Computed values

hexagonal Li3P (space group P63/mmc), +1% biaxial strain in the (0001) plane | CHGNet 0.3.0 (machine-learned potential) | lowest optical phonon at the zone centre (negative if imaginary) 102.4 cm⁻¹
CdSnBr6 (space group R3) | PET-OMAD-S+D3(BJ) (machine-learned potential) | lowest optical phonon at the zone centre (negative if imaginary) 44.81 cm⁻¹
Al3P2Sb (space group P3m1, no. 156) | DFT-PBE | lowest optical phonon at the zone centre (negative if imaginary) 61.87 cm⁻¹
Li2SnN2 (space group P-3m1, no. 164) | DFT-PBEsol | lowest optical phonon at the zone centre (negative if imaginary) 252.9 cm⁻¹
SnGeO4 (space group Cmmm), +1.5% shear strain between [010] and [001] | DFT-PBE | lowest optical phonon at the zone centre (negative if imaginary) 120.4 cm⁻¹
WSSe, 2D form, -1.6% biaxial strain in its plane | PET-MAD-S 1.6 (machine-learned potential) | lowest optical phonon at the zone centre (negative if imaginary) 187.6 cm⁻¹
CuAlO2 (space group P4mm) | AM05 (remark: doubtful) | lowest optical phonon at the zone centre (negative if imaginary) -324.6 cm⁻¹
B1 AgCl, +2.4% biaxial strain in the (111) plane, other dimensions held | GFN1-xTB (tight binding) | lowest optical phonon at the zone centre (negative if imaginary) 93.71 cm⁻¹
rutile (TiO2), +1% uniaxial strain along [001] | DFT-PBEsol (remark: doubtful) | lowest optical phonon at the zone centre (negative if imaginary) 29.53 cm⁻¹
ordered Ti0.5Zr0.5S2 (space group P3m1, no. 156) | DFT (LDA) | lowest optical phonon at the zone centre (negative if imaginary) -76.87 cm⁻¹
α-alane (AlH3), +2% uniaxial strain along [0001], other dimensions held | PET-OMAD-S (machine-learned potential) | lowest optical phonon at the zone centre (negative if imaginary) 268.9 cm⁻¹
K4PtPdC4 (space group P-3m1, no. 164) | PET-OMat-S (machine-learned potential) | lowest optical phonon at the zone centre (negative if imaginary) 40.38 cm⁻¹
ZrSiO4 (space group Cmmm, no. 65) | DFT-PBEsol | lowest optical phonon at the zone centre (negative if imaginary) 133.7 cm⁻¹ | mean electronic relative permittivity 4.587 [experiment: ZrSiO4 (phase not stated): electronic permittivity 3.8 (refractive index squared)]
Ni4Pd (space group Immm, no. 71) | EAM (force field) | lowest optical phonon at the zone centre (negative if imaginary) 93.97 cm⁻¹
AlBN2 (space group Pmc21, no. 26), +3% uniaxial strain along [100], other dimensions held | DFT-PBEsol | lowest optical phonon at the zone centre (negative if imaginary) 244.3 cm⁻¹ | mean electronic relative permittivity 4.866 | long-wavelength refractive index (mean over directions) 2.206
theta-TaN (space group P-6m2, no. 187), -3% biaxial strain in the (0001) plane | MACE-MPA-0 (machine-learned potential) | lowest optical phonon at the zone centre (negative if imaginary) 438.8 cm⁻¹
Li2TaNbO6 (space group P4/mmm, no. 123) | DFT (LDA) | lowest optical phonon at the zone centre (negative if imaginary) -241.1 cm⁻¹
InGaAlAs3 (space group Cm, no. 8) | MACE-MPA-0 (machine-learned potential) | lowest optical phonon at the zone centre (negative if imaginary) 63.71 cm⁻¹
WMoS4 (space group P-6m2), at 1 GPa | PBE+D3(BJ) | lowest optical phonon at the zone centre (negative if imaginary) 36.20 cm⁻¹ | mean electronic relative permittivity 12.45
CdZnSi2O6 (space group R3, no. 146) | MACE-MPA-0 (machine-learned potential) | lowest optical phonon at the zone centre (negative if imaginary) 82.80 cm⁻¹
ordered Ge0.75Si0.25 (space group P3m1, no. 156), +2.25% shear strain between [0001] and [11-20] | PET-OMat-S (machine-learned potential) | lowest optical phonon at the zone centre (negative if imaginary) 63.25 cm⁻¹
Ga2YN3 (space group Immm, no. 71) | SevenNet-0 (machine-learned potential) | lowest optical phonon at the zone centre (negative if imaginary) -221.1 cm⁻¹
PdCoB2 (space group Pmn21) | PET-OMat-S (machine-learned potential) | lowest optical phonon at the zone centre (negative if imaginary) 132.0 cm⁻¹
WC-type MoN (space group P-6m2, no. 187), +1.6% biaxial strain in the (0001) plane | DFT (r2SCAN) | lowest optical phonon at the zone centre (negative if imaginary) 470.9 cm⁻¹
KN3 (space group P4/mmm), on the lattice of RbN3 | DFT-PBEsol | lowest optical phonon at the zone centre (negative if imaginary) 67.35 cm⁻¹ | mean electronic relative permittivity 2.340 | long-wavelength refractive index (mean over directions) 1.530 | birefringence (extraordinary less ordinary index) 0.394 [experiment: unstrained KN3 (I4/mcm): electronic permittivity 2.3, size of the birefringence 0.14 (at 589 nm, approximate value)]
Cu2ZnPbS4 (space group I-4, no. 82) | PET-OMat-S (machine-learned potential) | lowest optical phonon at the zone centre (negative if imaginary) 72.95 cm⁻¹
SnGeSiO6 (space group P2) | MACE-MPA-0 (machine-learned potential) | lowest optical phonon at the zone centre (negative if imaginary) -97.50 cm⁻¹
ordered Ga0.5Al0.5N (space group P3m1, no. 156), +0.5% uniaxial strain along [1-100] | PET-OMat-S+D3(BJ) (machine-learned potential) | lowest optical phonon at the zone centre (negative if imaginary) 182.1 cm⁻¹
Pb3HgS3Se (space group Pm, no. 6) | PET-OMat-S+D3(BJ) (machine-learned potential) | lowest optical phonon at the zone centre (negative if imaginary) -25.42 cm⁻¹
SrBi2 (space group Cmcm, no. 63) | BLYP | lowest optical phonon at the zone centre (negative if imaginary) -45.40 cm⁻¹
SrSnTi2O6 (space group P4/mmm, no. 123) | DFT-PBEsol | lowest optical phonon at the zone centre (negative if imaginary) -156.1 cm⁻¹
In2GaSb3 (space group I-4m2, no. 119) | DFT-PBEsol | lowest optical phonon at the zone centre (negative if imaginary) 38.19 cm⁻¹